Calculated properties

In-Zn-O in the amorphous phase (In:Zn at. ratio 2:1), O atom (bonded to 1 In and 3 Zn at 1.96 to 2.08 Å), pristine, quenched model 8 / HSE06 on r2SCAN geometries (remark: such values missed their lab check; a learned potential made the glass) / nuclear quadrupole coupling constant C_Q of ¹⁷O: -1.91 MHz
In-Zn-O in the amorphous phase (In:Zn at. ratio 1:5), O atom (bonded to 1 In and 3 Zn at 1.93 to 2.11 Å), pristine, quenched model 6 / HSE06 on r2SCAN geometries (remark: such values missed their lab check; a learned potential made the glass) / nuclear quadrupole coupling constant C_Q of ¹⁷O: 2.38 MHz
amorphous In-Ga oxide (In:Ga = 1:2), O atom (bonded to 1 In and 3 Ga; 3.08 Å from the defect) at an O vacancy (charge 0; the missing O was bonded to 2 In and 1 Ga; nearest metals Ga at 1.5 Å, In at 1.8 Å, In at 2.3 Å, Ga at 3.4 Å and Ga at 3.4 Å) / r2SCAN (remark: such values missed their lab check; a learned potential made the glass) / nuclear quadrupole coupling constant C_Q of ¹⁷O: 3.16 MHz / quadrupolar asymmetry parameter η_Q: 0.49
In-Ga-O in the amorphous phase (In:Ga at. ratio 1:5), O atom (bonded to 2 In and 1 Ga; 3.18 Å from the defect) at interstitial H (charge -1; as a hydroxyl; nearest metals Ga at 2.4 Å, Ga at 2.7 Å, In at 2.7 Å, Ga at 2.8 Å and In at 3.2 Å) / r2SCAN (remark: such values missed their lab check; a learned potential made the glass; it may ionize in a larger cell; metals trap two of the electrons, and in HSE06 such forms are almost never as stable as charge +1) / nuclear quadrupole coupling constant C_Q of ¹⁷O: 4.56 MHz / quadrupolar asymmetry parameter η_Q: 0.67
In-Ga-O in the amorphous phase (In:Ga at. ratio 1:1), O atom (bonded to 1 In and 2 Ga; 2.72 Å from the defect) at an O vacancy holding one H (charge -1; as H on metal; the missing O was bonded to 1 In and 2 Ga; nearest metals Ga at 1.6 Å, Ga at 1.6 Å, In at 2.3 Å, In at 3.4 Å and Ga at 3.6 Å) / r2SCAN (remark: such values missed their lab check; a learned potential made the glass; metals trap two of the electrons, and in HSE06 such forms are almost never as stable as charge +1) / nuclear quadrupole coupling constant C_Q of ¹⁷O: 6.11 MHz / quadrupolar asymmetry parameter η_Q: 0.50
amorphous indium gallium zinc oxide with an atomic ratio of In:Ga:Zn = 4:1:1, O atom (bonded to 2 In and 1 Ga; 1.83 Å from the defect) at interstitial H (charge +1; as a hydroxyl; nearest metals Ga at 2.6 Å, In at 2.6 Å, In at 2.8 Å, In at 3.0 Å and In at 3.3 Å) / HSE06 on r2SCAN geometries (remark: such values missed their lab check; a learned potential made the glass; the structure isn't a minimum in HSE06; includes a lasting rearrangement of the glass; the sign means little, as η is near 1) / nuclear quadrupole coupling constant C_Q of ¹⁷O: -3.86 MHz
amorphous indium gallium zinc oxide with an atomic ratio of In:Ga:Zn = 3:1:1, O atom (bonded to 1 In, 1 Ga and 2 Zn; 2.75 Å from the defect) at an O vacancy with one H 2.7 Å away (charge -1; as H on metal; the missing O was bonded to 2 In and 1 Ga; the metals nearest to the vacant site are In at 1.5 Å, Ga at 1.7 Å, In at 2.9 Å, Zn at 3.2 Å and In at 3.3 Å) / LAK on r2SCAN geometries (remark: such values missed their lab check; a learned potential made the glass; metals trap two of the electrons, and in HSE06 such forms are almost never as stable as charge +1; includes a lasting rearrangement of the glass) / nuclear quadrupole coupling constant C_Q of ¹⁷O: 2.98 MHz
amorphous In-Ga-Zn oxide (In:Ga:Zn = 1:4:1), O atom (bonded to 1 In, 2 Ga and 1 Zn at 1.97 to 2.31 Å), defect-free, quenched sample 4 / r2SCAN (remark: such values missed their lab check; a learned potential made the glass) / nuclear quadrupole coupling constant C_Q of ¹⁷O: 3.32 MHz / quadrupolar asymmetry parameter η_Q: 0.21
In-Zn-O in the amorphous phase (In:Zn at. ratio 5:1), O atom (bonded to 3 In and 1 Zn; 3.71 Å from the defect) at an O vacancy (charge 0; the missing O was bonded to 3 In; nearest metals In at 1.8 Å, In at 1.9 Å, In at 2.2 Å, Zn at 3.4 Å and Zn at 3.5 Å) / r2SCAN (remark: such values missed their lab check; a learned potential made the glass; it may ionize in a larger cell; includes a lasting rearrangement of the glass) / nuclear quadrupole coupling constant C_Q of ¹⁷O: 1.90 MHz / quadrupolar asymmetry parameter η_Q: 0.04
In-Zn-O in the amorphous phase (In:Zn at. ratio 1:3), O atom (bonded to 3 In and 1 Zn at 1.94 to 2.15 Å), pristine, quenched model 5 / HSE06 on r2SCAN geometries (remark: such values missed their lab check; a learned potential made the glass; the sign means little, as η is near 1) / nuclear quadrupole coupling constant C_Q of ¹⁷O: -2.07 MHz
Ga-Zn-O in the amorphous phase (Ga:Zn at. ratio 1:2), O atom (bonded to 3 Zn at 1.91 to 1.95 Å), pristine, quenched model 4 / HSE06 on r2SCAN geometries (remark: such values missed their lab check; a learned potential made the glass) / nuclear quadrupole coupling constant C_Q of ¹⁷O: 2.67 MHz
Ga-Zn-O in the amorphous phase (Ga:Zn at. ratio 1:5), O atom (bonded to 4 Zn at 1.94 to 2.03 Å), pristine, quenched model 3 / HSE06 on r2SCAN geometries (remark: such values missed their lab check; a learned potential made the glass) / nuclear quadrupole coupling constant C_Q of ¹⁷O: 2.09 MHz
amorphous indium gallium zinc oxide with an atomic ratio of In:Ga:Zn = 1:3:6, O atom (bonded to 1 In, 1 Ga and 1 Zn; 3.20 Å from the defect) at interstitial H (charge +1; as a hydroxyl; nearest metals Ga at 2.5 Å, Zn at 2.6 Å, In at 3.0 Å, Zn at 3.0 Å and Zn at 3.1 Å) / HSE06 on r2SCAN geometries (remark: such values missed their lab check; a learned potential made the glass) / nuclear quadrupole coupling constant C_Q of ¹⁷O: 5.77 MHz
amorphous InGaZnO4, O atom (neighbours Ga at 1.84 Å (which has 4 O), Zn at 1.91 Å (4 O), Zn at 1.91 Å (4 O); 3.47 Å from the defect) at an O vacancy with one H 4.1 Å away (charge -1; as H on metal; the missing O was bonded to 2 Ga and 1 Zn; the metals nearest to the vacant site are In at 2.0 Å, In at 2.1 Å, In at 2.4 Å, Ga at 2.8 Å and Ga at 3.5 Å) / HSE06 on r2SCAN geometries (remark: such values missed their lab check; a learned potential made the glass; it may ionize in a larger cell; metals trap two of the electrons, and in HSE06 such forms are almost never as stable as charge +1) / nuclear quadrupole coupling constant C_Q of ¹⁷O: 4.71 MHz / quadrupolar asymmetry parameter η_Q: 0.66
amorphous indium gallium zinc oxide with an atomic ratio of In:Ga:Zn = 2:1:1, O atom (bonded to 2 In and 1 Ga; 3.38 Å from the defect) at an O vacancy with one H 2.6 Å away (charge -1; as H on metal; the missing O was bonded to 3 In; the metals nearest to the vacant site are In at 1.7 Å, In at 1.8 Å, In at 2.3 Å, In at 3.1 Å and Ga at 3.4 Å) / r2SCAN (remark: such values missed their lab check; a learned potential made the glass; it may ionize in a larger cell; metals trap two of the electrons, and in HSE06 such forms are almost never as stable as charge +1) / nuclear quadrupole coupling constant C_Q of ¹⁷O: 4.93 MHz / quadrupolar asymmetry parameter η_Q: 0.77
amorphous Ga-Zn oxide (Ga:Zn = 5:1), O atom (bonded to 2 Ga and 1 Zn; 2.90 Å from the defect) at interstitial H (charge +1; as a hydroxyl; nearest metals Ga at 2.4 Å, Zn at 2.5 Å, Ga at 3.0 Å, Ga at 3.1 Å and Ga at 3.2 Å) / LAK on r2SCAN geometries (remark: such values missed their lab check; a learned potential made the glass) / nuclear quadrupole coupling constant C_Q of ¹⁷O: 5.15 MHz
amorphous In-Ga-Zn oxide (In:Ga:Zn = 2:1:3), O atom (of a hydroxyl; neighbours In at 2.20 Å (which has 5 O), Zn at 2.26 Å (5 O), In at 2.40 Å (6 O); H at 1.005 Å; 1.0 Å from the defect) at interstitial H (charge +1; as a hydroxyl; nearest metals In at 2.5 Å, In at 2.6 Å, Ga at 2.6 Å, Zn at 2.7 Å and In at 2.7 Å) / r2SCAN (remark: such values missed their lab check; a learned potential made the glass; the sign means little, as η is near 1) / nuclear quadrupole coupling constant C_Q of ¹⁷O: -3.50 MHz / quadrupolar asymmetry parameter η_Q: 0.83
amorphous In-Ga oxide (In:Ga = 2:1), O atom (bonded to 1 In and 2 Ga at 1.89 to 2.03 Å), defect-free, quenched sample 7 / HSE06 on r2SCAN geometries (remark: such values missed their lab check; a learned potential made the glass; the sign means little, as η is near 1) / nuclear quadrupole coupling constant C_Q of ¹⁷O: 4.52 MHz
amorphous indium gallium zinc oxide with an atomic ratio of In:Ga:Zn = 3:2:1, O atom (neighbours Ga at 1.81 Å (which has 4 O), In at 2.15 Å (6 O), In at 2.17 Å (4 O); 2.85 Å from the defect) at an O vacancy holding one H (charge -1; as H on metal; the missing O was bonded to 2 In, 1 Ga and 1 Zn; nearest metals Ga at 2.1 Å, In at 2.1 Å, Zn at 2.5 Å, In at 2.5 Å and In at 3.6 Å) / LAK on r2SCAN geometries (remark: such values missed their lab check; a learned potential made the glass; metals trap two of the electrons, and in HSE06 such forms are almost never as stable as charge +1; includes a lasting rearrangement of the glass) / nuclear quadrupole coupling constant C_Q of ¹⁷O: 4.56 MHz / quadrupolar asymmetry parameter η_Q: 0.33
amorphous In-Ga oxide (In:Ga = 3:1), O atom (bonded to 4 In; 3.79 Å from the defect) at an O vacancy (charge +2; the missing O was bonded to 3 In; nearest metals In at 2.4 Å, In at 2.6 Å, In at 2.8 Å, In at 2.8 Å and Ga at 2.9 Å) / LAK on r2SCAN geometries (remark: such values missed their lab check; a learned potential made the glass) / nuclear quadrupole coupling constant C_Q of ¹⁷O: 2.82 MHz
Ga-Zn-O in the amorphous phase (Ga:Zn at. ratio 2:1), O atom (bonded to 3 Ga; 3.75 Å from the defect) at interstitial H (charge +1; as a hydroxyl; nearest metals Zn at 2.3 Å, Ga at 2.4 Å, Zn at 2.8 Å, Ga at 3.0 Å and Ga at 3.1 Å) / LAK on r2SCAN geometries (remark: such values missed their lab check; a learned potential made the glass) / nuclear quadrupole coupling constant C_Q of ¹⁷O: 5.22 MHz
Ga-Zn-O in the amorphous phase (Ga:Zn at. ratio 1:1), O atom (bonded to 2 Ga and 1 Zn; 3.86 Å from the defect) at interstitial H (charge +1; as a hydroxyl; nearest metals Zn at 2.3 Å, Zn at 2.4 Å, Zn at 2.4 Å, Zn at 2.6 Å and Ga at 3.6 Å) / r2SCAN (remark: such values missed their lab check; a learned potential made the glass) / nuclear quadrupole coupling constant C_Q of ¹⁷O: 5.72 MHz / quadrupolar asymmetry parameter η_Q: 0.65
amorphous indium gallium zinc oxide with an atomic ratio of In:Ga:Zn = 3:1:2, O atom (bonded to 3 In and 1 Zn; 3.87 Å from the defect) at interstitial H (charge -1; as a hydroxyl; nearest metals Ga at 2.4 Å, Ga at 2.5 Å, In at 2.6 Å, In at 2.7 Å and Zn at 3.2 Å) / HSE06 on r2SCAN geometries (remark: such values missed their lab check; a learned potential made the glass; it may ionize in a larger cell; metals trap two of the electrons, and in HSE06 such forms are almost never as stable as charge +1) / nuclear quadrupole coupling constant C_Q of ¹⁷O: 2.01 MHz
amorphous In-Ga-Zn oxide (In:Ga:Zn = 10:1:1), O atom (bonded to 4 In; 2.53 Å from the defect) at an O vacancy (charge +2; the missing O was bonded to 2 In and 1 Ga; nearest metals Ga at 1.3 Å, In at 2.4 Å, In at 2.5 Å, Zn at 2.9 Å and In at 3.3 Å) / HSE06 on r2SCAN geometries (remark: such values missed their lab check; a learned potential made the glass; includes a lasting rearrangement of the glass) / nuclear quadrupole coupling constant C_Q of ¹⁷O: 3.33 MHz
amorphous In-Ga-Zn oxide (In:Ga:Zn = 2:3:1), O atom (bonded to 3 Ga at 1.86 to 1.94 Å), defect-free, quenched sample 4 / HSE06 on r2SCAN geometries (remark: such values missed their lab check; a learned potential made the glass) / nuclear quadrupole coupling constant C_Q of ¹⁷O: 6.50 MHz
In-Zn-O in the amorphous phase (In:Zn at. ratio 1:1), O atom (bonded to 2 In and 2 Zn at 1.94 to 2.16 Å), pristine, quenched model 5 / r2SCAN (remark: such values missed their lab check; a learned potential made the glass) / nuclear quadrupole coupling constant C_Q of ¹⁷O: -2.49 MHz / quadrupolar asymmetry parameter η_Q: 0.25
amorphous In-Zn oxide (In:Zn = 1:2), O atom (bonded to 2 In and 2 Zn; 3.61 Å from the defect) at an O vacancy (charge +2; the missing O was bonded to 4 Zn; nearest metals Zn at 2.0 Å, Zn at 2.4 Å, Zn at 2.8 Å, Zn at 2.8 Å and Zn at 3.1 Å) / HSE06 on r2SCAN geometries (remark: such values missed their lab check; a learned potential made the glass; includes a lasting rearrangement of the glass) / nuclear quadrupole coupling constant C_Q of ¹⁷O: 3.38 MHz
amorphous indium gallium zinc oxide with an atomic ratio of In:Ga:Zn = 1:1:4, O atom (bonded to 1 In, 1 Ga and 2 Zn; to 1 In, 1 Ga and 1 Zn without the defect; 2.86 Å from the defect) at interstitial H (charge -1; as H on metal; nearest metals In at 1.8 Å, In at 2.1 Å, Zn at 2.2 Å, Zn at 2.4 Å and Zn at 3.2 Å) / HSE06 on r2SCAN geometries (remark: such values missed their lab check; a learned potential made the glass; usually not the lowest form at this charge; the sign means little, as η is near 1) / nuclear quadrupole coupling constant C_Q of ¹⁷O: -3.53 MHz
amorphous indium gallium zinc oxide with an atomic ratio of In:Ga:Zn = 1:2:1, O atom (bonded to 1 In and 3 Ga; to 1 In and 2 Ga without the defect; 2.59 Å from the defect) at an O vacancy with one H 3.9 Å away (charge -1; as H on metal; the missing O was bonded to 1 In and 2 Ga; the metals nearest to the vacant site are In at 1.4 Å, Ga at 1.7 Å, Zn at 2.2 Å, Ga at 2.8 Å and Zn at 3.6 Å) / LAK on r2SCAN geometries (remark: such values missed their lab check; a learned potential made the glass; metals trap two of the electrons, and in HSE06 such forms are almost never as stable as charge +1; the sign means little, as η is near 1) / nuclear quadrupole coupling constant C_Q of ¹⁷O: 2.85 MHz
amorphous Ga2O3, O atom (of a hydroxyl; neighbours Ga at 1.88 Å (which has 4 O), Ga at 1.94 Å (5 O); H at 0.976 Å; 0.98 Å from the defect) at interstitial H (charge +1; as a hydroxyl; nearest metals Ga at 2.4 Å, Ga at 2.5 Å, Ga at 3.0 Å, Ga at 3.1 Å and Ga at 3.2 Å) / r2SCAN (remark: such values missed their lab check; a learned potential made the glass) / nuclear quadrupole coupling constant C_Q of ¹⁷O: 8.00 MHz / quadrupolar asymmetry parameter η_Q: 0.79